Simulation summary

Task: estimate the r2SCAN+rVV10 result for the etch step (*Si)2(*SiI)SiI + F(g) → (*Si)2SiIF + *SiI• (F• breaking the Si-Si dimer bond) on Si(100)-(2×1), with one I on each dimer atom (1.18 nm² cell) (remark: includes the strain of a crowded layer).
Answer: length of the new Si-F bond in the product 1.62 Å